Simulation summary

r2SCAN with hybrid band edges predicts that a-Y₀.₆Zr₀.₄O₁.₇ on GaN (remark: a learned potential made the glass) has a ΔE_v (barrier for holes) of 1.071 eV.

r2SCAN with HSE06 band edges predicts that HfGa₂ on Si(001) (remark: this method failed its lab check) has a Schottky barrier height for electrons of 0.21 eV and a Schottky barrier height for holes of 0.91 eV.